First-principles data

An O atom (in C5H14OSbSeSi; bonded to C and Sb; accepting an H bond from O) of the adsorbed product of the step O-Sb(OEt)2* + Se(SiMe3)2 → O-Sb(OEt)(Se(SiMe3))* + SiMe3(OEt) (earlier: Sb(OEt)3 binds at O-H and loses OEt as EtOH) on α-cristobalite SiO2(101) with 4.9 single silanols per nm² (coverage 0.61 per nm²) was studied in r2SCAN+rVV10 (remark: the product may have lower forms), where its O–C bond length equals 1.44 angstrom, its O–Sb bond length equals 1.98 angstrom, its acceptor···H separation in the H bond accepted from O–H equals 1.66 angstrom and its height h above the top non-H atom of the adsorbate-free slab equals 1.3 angstrom.

the encounter complex in the gas-phase protolytic reaction of MoO$_{2}$(NH$_{2}$)Cl with NH$_{3}$ yielding MoO$_{2}$(NH$_{2}$)$_{2}$ and HCl (singlet) was studied in PBE0-D3(BJ)//ωB97X-D3(BJ) (remark: not checked against measurements), where its H(298 K) − ΣH(free reactants, 298 K) equals -54.8 kJ/mol.

Within GGA-PBEsol, Cl diffusion along the Σ5 (210)[001] symmetric tilt grain boundary in fcc Au (remark: the same calculation in r2SCAN missed its lab check) is found to have a migration barrier of the Cl_Au–V_Au complex in the [001] direction of 0.81 eV.

gaseous GaC9F6H16NO2, the monomer of Ga2(C7H10F6NO2)2(Me)4 (C7H10F6NO2 has SMILES COCCNCC([O-])(C(F)(F)F)C(F)(F)F) (from the crystal with space group P21/c, 2 formula units per primitive cell, hypothetical packing copied from the In analogue) was studied in rev-vdW-DF2 (remark: the molecule's bonds changed as the crystal relaxed, so its structure may be wrong), where its lowest harmonic wavenumber equals 24 cm⁻¹.

Within r2SCAN+rVV10//rev-vdW-DF2, the reaction SiCl4* → SiCl3* + Cl* on Si-terminated Mo3Si(110) precovered with 8.9 Si per nm² (1.35 nm² cell) (remark: the same calculation in rev-vdW-DF2 missed its lab check on clean surfaces' barriers) is found to have an E$_{a}$ from the adsorbed reactant of 1.22 eV and a transition-state energy relative to the gas-phase reactant of 0.73 eV.

A Re dopant on a W site in tetragonal WSi$_{2}$ in #139 was studied in r²SCAN (remark: not checked against measurements; may not be converged with the cell's size), where its Re impurity formation energy, referenced to bulk Re and bulk W equals 0.00 eV.

A Hf atom (bonded to 4 N, and to O of the surface) of intact adsorbed Hf(NEtMe)4 on MgO(100) (clean surface) (coverage 0.71 per nm²) was studied in r2SCAN ΔSCF on r2SCAN+rVV10 geometries (remark: its lab check passed, but had no case like this; its calibration, in a metal, may not carry over; less sure for a transition metal in a compound), where its Hf 4f7/2 core-level binding energy (CLBE, from the surface's pre-adsorption vacuum level, aligned to one measured peak) equals 20.14 eV.

the second transition state (TS2) of neutral aqueous hydrolysis of the Si–N bond in the Si3N4 cluster model SiF$_{3}$–NHSiH$_{3}$ (6 further explicit waters, in pure water, associative path; at this point: H transfer) was studied in B3LYP-D4/C-PCM, where its distance between the central Si and the leaving N equals 1.799 angstrom and its magnitude of the imaginary frequency ν‡ equals 981 cm⁻¹.

Interstitial Al in rhombohedral BaTiO3 in R3m was studied in HSE (remark: a lower state may be missing; the host's gap is unsure; this method missed its lab check), where its trap depth E$_{c}$ − E$_{t}$ (3+/2+) equals 0.81 eV.

the surface reaction cyclo[CH$_{2}$CH$_{2}$CH$_{2}$CH$_{2}$CH]* -> cyclo[CH$_{2}$CH$_{2}$CH$_{2}$CHCH]* + H* on the (001) face of η2-CuAl, Al/Cu-terminated, in the b < c < a setting was studied in optB88-vdW//rev-vdW-DF2 (remark: the same calculation in rev-vdW-DF2 missed its lab check), where its E$_{a}$ from the adsorbed reactant equals 1.11 eV.

The nearest metal to an H on metal at an O vacancy holding two H (charge 0) in amorphous oxide of In and Ga in the atomic ratio 2:1 was studied in HSE06 on r2SCAN geometries (remark: such values missed their lab check, which had only other elements; a learned potential made the glass; some sites aren't minima in HSE06; some sites include a lasting rearrangement of the glass), where its mean abs(C_Q) of ¹¹⁵In over 7 sites where the atom is In equals 199 MHz, its ¹¹⁵In C_Q magnitude (min. of 7 In sites) equals 120 MHz, its max abs(C_Q) for ¹¹⁵In over 7 sites where that atom is In equals 439 MHz, its standard deviation (1σ) of the magnitude of the ¹¹⁵In quadrupolar coupling constant C_Q over 7 In sites equals 111 MHz, its average of abs(C_Q) for indium-115 over the 3 sites where it is bound to 4 O and 1 H equals 253 MHz and its average of abs(C_Q) for indium-115 over the 4 sites where it is bound to 5 O and 1 H equals 159 MHz.

A Mg dopant on a Hf site next to a Si dopant on a Hf site in ordered Hf$_{0.5}$Zr$_{0.5}$O$_{2}$ in #7 (polar orthorhombic phase, Hf and Zr in alternate (001) planes, charge -1, spin 1/2, about C1 symmetry, nucleus: Mg with 6 O at 2.02 to 2.42 Å, part of the defect, 5.24 Å from the atom with the most spin) was studied in DD-PBE0 on HSE06 geometries (remark: this charge is never the stable one), where its C$_{Q}$(²⁵Mg) equals 5.07 MHz and its net spin within the atom's Voronoi cell equals 0.000 electrons.

An O atom (bonded to 4 Zn; 2.71 Å from the defect) at interstitial H (charge -1; as H on metal; nearest metals Zn at 1.7 Å, Ga at 1.8 Å, Zn at 3.1 Å, Zn at 3.2 Å and Ga at 3.2 Å) in amorphous oxide of Ga and Zn in the atomic ratio 1:1 was studied in r²SCAN (remark: such values missed their lab check; a learned potential made the glass; usually not the lowest form at this charge), where its NQCC C_Q for ¹⁷O equals 0.54 MHz and its electric field gradient asymmetry parameter equals 0.85.

F on O's site in wurtzite BeO in P63mc (net spin 0 μB at charge -1 and 1 μB at charge -2) was studied in r²SCAN (remark: one charge is never the lowest (negative U); one charge would lose its carrier to a band; from an extrapolated curve; such barriers missed their lab check, and real ones can be far lower), where its Marcus barrier for electron capture in charge state -1 equals 0.44 eV.

The band of the C-H stretch of CH3 bonded to C (the higher in wavenumber of 2 such; 2 modes per cell) at the reacting site after the step SiH3(NiPr2) → SiH3* + NiPr2* on clean Mo(110) (1.1 nm² cell) was studied in rev-vdW-DF2 (remark: the product may have lower forms), where its average bond length for the stretching mode equals 1.102 angstrom.

An O atom (bonded to 2 In and 1 Ga; 3.45 Å from the defect) at interstitial H (charge -1; as H on metal; nearest metals Ga at 1.6 Å, In at 2.8 Å, In at 3.1 Å, In at 3.3 Å and Ga at 3.3 Å) in a-InGaZnO (In:Ga:Zn = 4:1:1) was studied in HSE06 on r2SCAN geometries (remark: such values missed their lab check; a learned potential made the glass; usually not the lowest form at this charge), where its NQCC C_Q for ¹⁷O equals 5.68 MHz.

Within HSE, Ge on Y's site next to interstitial H in cubic Y2O3 in Ia-3 (in its lowest form at each charge) (remark: not checked against measurements) is found to have a change in charged-state formation energy at E$_{F}$ = VBM, q = +2, hydrostatic ΔV/V = -1.5% of -98 meV, a change in charged-state formation energy at E$_{F}$ = VBM, q = +2, hydrostatic ΔV/V = +1.5% of 79 meV, a formation energy relative to the unstrained crystal at -2% biaxial strain in the (001) plane, most stable orientation, defect charge +2, Fermi energy at the valence band edge of -153 meV, a formation energy relative to the unstrained crystal at +2% biaxial strain in the (001) plane, most stable orientation, defect charge +2, Fermi energy at the valence band edge of 117 meV, a change in defect formation energy at -1% strain under uniaxial stress along [110] for charge state +2, most favorable orientation, Fermi level at the VBM of -39 meV and a change in defect formation energy at +1% strain under uniaxial stress along [110] for charge state +2, most favorable orientation, Fermi level at the VBM of 2 meV.

The removal of one surface atom as GaF3(g) on initially bare GaAs(110), after adsorbing 3.0 F per nm² (1.35 nm² cell) was studied in RPBE//r2SCAN+rVV10 (remark: not checked against measurements; a rebuilt layer, which a real surface needn't reach; an upper bound), where its E$_{rem}$, lowest value among the sites found, any ligands sourced from the surface equals 3.58 eV.

Within r²SCAN, F on S's site next to O on S's site in 2H-MoS2 in P63/mmc (2H polytype, at the measured lattice, charge -1, Cs symmetry, atom: the defect's F, with 2 Mo and 1 O as neighbours) is found to have an Einstein wavenumber ν̃_E in the stiffest direction with the remaining atoms held fixed of 396 cm⁻¹, a second-highest vibrational wavenumber from the single-atom partial Hessian (all other atoms frozen) of 308 cm⁻¹ and an Einstein wavenumber along the softest principal axis (all other atoms fixed) of 246 cm⁻¹.

Within HSE, an I dopant on a Se site in triclinic ordered GeSe$_{0.25}$S$_{0.75}$ in #2 (an ordered alloy) is found to have a minimum I–Ge interatomic distance in charge state +1 of 2.80 angstrom, an I off-site displacement, q = +1 of 0.05 angstrom, a minimum I–Ge interatomic distance in charge state -1 of 2.74 angstrom and an I off-site displacement, q = -1 of 0.09 angstrom.

Within optB88-vdW//rev-vdW-DF2, the reaction Rh(C2H4)2(acac)(g) + 16 H2O(g) → Rh(s) + 9 CO2(g) + 47/2 H2(g) (acac: acetylacetonate) (remark: this method missed its lab check, putting depositions too far uphill) is found to have an electronic contribution to the reaction energy of 7.01 eV, a ΔG$_{rxn}$ (200 °C, each gas at 1 bar) of -5.23 eV, a ΔG$_{rxn}$ (300 °C, each gas at 1 bar) of -6.90 eV and a ΔG$_{rxn}$ (400 °C, each gas at 1 bar) of -8.63 eV.

Ag migration by the vacancy mechanism in Os in P63/mmc (on Os's site, paired with a vacancy of Os) was studied in r²SCAN, where its net atomic charge of Ag from Bader analysis, lowest-energy state equals 0.00 e, its Ag magnetic moment in the lowest-energy configuration equals 0 Bohr magnetons, its defect-induced volume change upon relaxation, lowest-energy state equals -1.9 Å3 and its shortest Ag-Os distance in the lowest-energy state equals 2.68 angstrom.

Within HSE06 on r2SCAN geometries, an O atom (bonded to 1 In and 2 Zn; 2.99 Å from the defect) at an O vacancy (charge +2; the missing O was bonded to 4 In; nearest metals In at 2.3 Å, In at 2.4 Å, In at 2.5 Å, In at 2.8 Å and Zn at 3.4 Å) in amorphous In-Zn oxide (In:Zn = 2:1) (remark: such values missed their lab check; a learned potential made the glass) is found to have a NQCC C_Q for ¹⁷O of 6.37 MHz.

Within PBEsol ΔSCF on r2SCAN+rVV10 geometries, a C atom (in C6H14NSi; bonded to H, N and 2 C; one of 2 alike) of reacted SiH3(NiPr2) (split into C6H14NSi (on Pt) and 3 × H (on Pt)) on clean Pt(111) (coverage 0.94 per nm²) (remark: not checked against measurements; other products may be lower; a charge-transfer final state, so the main line may lie higher) is found to have a core-level C 1s binding-energy shift (relative to C bonded to H, N and 2 C in gaseous SiH3(NiPr2), after adding the adsorbate-free surface's work function) of 0.06 eV.

a free-standing ZrO$_{2}$ slab (parent phase: tetragonal P42/nmc, orientation: (110), cation layers: 6) (indexed on a 3.6 × 3.6 × 5.2 Å cell, with 1 HF taken up on each face per 26 Å² cell) was studied in HSE06 on r2SCAN+rVV10 geometries (remark: not checked against measurements; the bare film is only metastable; it may have no barrier to the lower form; only metastable), where its ΔE$_{ads}$ per HF vs. the bare slab (exothermic if negative) equals -2.136 eV.

Within GGA-PBEsol, the band of the antisymmetric Ge-H stretch of GeH3 bonded to Ge (4 modes per cell) at the reacting site after the step Ge2H6(g) → GeH3* + GeH3* (at the two atoms of one dimer (bare Ge and bare Ge)) on Ge(001)-(2×1):H surface (termination intact outside the sites involved) (2.6 nm² cell) (remark: not checked against measurements; the product may have lower forms) is found to have an IR intensity per cell from the dynamic dipole normal to the surface of 17 km/mol.

Al(CH3)2 adsorbed on Al-terminated RuAl(100) precovered with 2.5 Me-amd per nm² (1.61 nm² cell, Me-amd: N,N'-dimethylacetamidinate) was studied in optB88-vdW//rev-vdW-DF2 (remark: the same calculation in rev-vdW-DF2 missed its lab check on clean surfaces), where its formation energy w.r.t. Al(s) + CH$_{4}$(g) + H$_{2}$(g) equals 0.86 eV.

Within r2SCAN+rVV10, the reaction Zr* + 4 F* + 3 SiBr4(g) → Zr vacancy + ZrFBr3(g) + 3 SiFBr3(g) at a top Zr atom (originally bonded to 6 F) on ZrF$_{4}$ (amorphous) (1.39 nm² cell) (remark: this method missed its lab check on which materials etch; one site of one small amorphous model) is found to have an overall reaction energy per removed atom of 1.86 eV.

Si(CH$_{3}$)$_{3}$(OCH$_{3}$) + CH$_{3}$OH → Si(CH$_{3}$)$_{2}$(OCH$_{3}$)$_{2}$ + CH$_{4}$ (gas-phase protonolysis) was studied in PW6B95-D3(BJ)//ωB97X-D3(BJ) (remark: the same calculation in ωB97M-V missed its lab check on activation energies), where its enthalpy of activation at 298 K (singlet pathway, from separated reactants) equals 160.9 kJ/mol.

An O atom (bonded to 1 In and 2 Ga; 3.84 Å from the defect) at an O vacancy holding two H (charge +2; as one H on metal and a hydroxyl; the missing O was bonded to 2 Ga; nearest metals Ga at 1.8 Å, Ga at 2.0 Å, Ga at 2.7 Å, In at 3.3 Å and In at 3.5 Å) in amorphous In-Ga oxide (In:Ga = 1:2) was studied in HSE06 on r2SCAN geometries (remark: such values missed their lab check; a learned potential made the glass), where its NQCC C_Q for ¹⁷O equals 5.47 MHz.

Within LDA, 2L MoSSe (SeMoS–SMoSe, AbA BcB stacking) (under a vertical pressure of 1 GPa, sites lettered from the bottom, anions in capitals) (remark: not checked against measurements) is found to have a VBM relative to the vacuum level above of -4.683 eV and a conduction band edge E$_{c}$ relative to the vacuum level on the upper side of -4.021 eV.

H$_{2}$ adsorbed on Ru(0001) precovered with 3.1 Me-amd per nm² (1.59 nm² cell, Me-amd: N,N'-dimethylacetamidinate) was studied in rev-vdW-DF2 (remark: an adsorbed state may be short-lived), where its adsorbate net charge from Bader charge analysis equals -0.08 e, its ΔΦ$_{ads}$ equals -0.12 eV and its harmonic ν$_{max}$ of the adsorbate equals 2204 cm⁻¹.